trigonal NiSc2Se5 (P-3m1) | r2SCAN+rVV10 | calculated smallest valence-to-conduction band separation at the same k-point 0.19 eV
triclinic LaMo3N5 (P1) | DFT (r2SCAN) | formation energy per atom -0.88 eV/atom
tetragonal Cu5Se3 (P4_22_12) | r2SCAN+rVV10 | mean atomic volume 16.6 Å³ per atom
FePO4 (Pbca) | r2SCAN+U | shear modulus G 13 GPa | Young's modulus (Y) 24 GPa